First-principles data

| Crystal | Case | Theory | Remark | ΔEf (charge -1) [eV] |
|---|---|---|---|---|
| a-In-Zn-O (In:Zn = 1:5) containing an H_i defect | mean over sites, Fermi level at the conduction band minimum, against ½H2 | HSE06 (relaxed in HSE06) | a learned potential made the glass; not checked against measurements; some of its traps are shallow in r2SCAN, and may ionise in a larger cell | 0.81 |